According to AM05, $\mathrm{Lu_{Ti}}$ (site 2 of 2) in D024 TiPt$_3$ (P6$_3$/mmc, hexagonal) (1 in every 8 substituted) has a mean density of states in a window of roughly ±0.4 eV centred on E$_F$ of 0.487 states/eV per atom.
At the HISS level, Co substituting for Rh (site 1 of 3) in Sr2LaRh4Sb3 (C222) (1 in 12) shows a mean density of states in a window of roughly ±0.4 eV centred on E$_F$ of 0.378 states/eV per atom, an electron spin polarization in an energy window around E$_F$ of 4.89 %, a net spin magnetic moment per cell of 2.226 μB and a largest atomic spin magnetic moment of 1.933 μB.
According to HSE, $\mathrm{C_{N}}$ (site 4 of 4) in monoclinic hafnium titanium nitride Hf$_5$TiN$_6$ (P2/m, monoclinic) (1 in every 12 substituted) has a mean density of states in a window of roughly ±0.4 eV centred on E$_F$ of 0.272 states/eV per atom.
At the HSE12s level, $\mathrm{Vac_{Si}}^{×}$ in tetragonal cobalt titanium silicide CoTi$_2$Si$_2$ (P4/mbm, tetragonal) (30-site supercell) shows a mean density of states in a window of roughly ±0.4 eV centred on E$_F$ of 0.354 states/eV per atom.